First-principles data

crystal, symmetry, system, theory, remark, result
NbSr2O4, I4/mmm, uniaxial [110] strain of +2%, HSEsol, -, mean density of states in a window of roughly ±0.2 eV centred on EF 0.268 states/eV per atom; strain energy 2.145 meV per atom; uniaxial stress σ (positive in tension) 2.437 GPa
GaS, Fmm2, -, SevenNet-l3i5+D3(BJ) (machine-learned potential), -, lowest optical phonon frequency at Γ (imaginary shown as negative) 55.19 cm⁻¹
BiIn4, P-3m1, -, DFT-HSE06, -, volume per atom 28.0 Å^3/atom
Pd2CaP2, P4/mmm, -, DFT-PBEsol, without LO-TO splitting, highest-frequency Γ mode without LO–TO splitting 410 cm⁻¹